At the r2SCAN meta-GGA level, diffusion of the pair of substitutional Cu and a vacancy on Ru sites along the Σ9 (221)[1-10] symmetric tilt grain boundary in CsCl-type RuAl (remark: not checked against measurements) shows a defect segregation energy, E_seg, from the RuAl bulk to the boundary (negative for attraction) of -0.76 eV.
At the r2SCAN meta-GGA level, diffusion of the interstitial N along the coincidence interface of RuAl(110) with O-terminated α-quartz SiO2(0001) (10:6 heterointerface supercell, azimuthal angle 0°, misfit strain of 1.1% and -1% accommodated in SiO₂) (remark: this method missed its lab check; an idealized interface; the host has moments that may be an artifact; not relaxed in its magnetic state; the interface was relaxed in a higher electronic state) shows a defect segregation energy, E_seg, from the RuAl bulk to the boundary (negative for attraction) of -1.53 eV.
According to DFT (PBEsol), diffusion of the interstitial O along the coincidence interface of RuAl(110) with N-terminated TiN(111) (13:21 heterointerface supercell, azimuthal angle 11.3°, misfit strain of 1.7% and -1.2% accommodated in TiN) (remark: the same calculation in r2SCAN missed its lab check; an idealized interface; metastable, as the host can rebuild around the defect) has a defect segregation energy, E_seg, from the RuAl bulk to the boundary (negative for attraction) of -0.55 eV.